Y<sub>2</sub>Mg<sub>4</sub>C<sub>3</sub>Se [P-3m1] / r²SCAN / formation enthalpy: -0.5 eV atom⁻¹
Th<sub>2</sub>MnFeCo<sub>2</sub>Si<sub>4</sub> [P-4m2] / r²SCAN (remark: the magnetic order is undecided) / max. atomic moment: 3.42 μB / J<sub>s</sub>: 0.21 T / absolute value of the spin polarization at E<sub>F</sub>: 67 % / FM stabilisation energy against the most favourable competing order: -1 meV per magnetic atom
W<sub>2</sub>Ni<sub>3</sub>B (tungsten nickel boride) [P6<sub>3</sub>/mmc] / r²SCAN / calculated band-gap energy: 0.0 eV
Ag<sub>2</sub>OF [P-6m2] / r²SCAN / volume: 14 Å³/atom